First-principles data

- CaAuZn3 [Cmcm]: SevenNet-0 (machine-learned potential) (remark: without LO-TO splitting) maximum zone-center phonon frequency (no LO-TO splitting) 192 cm^-1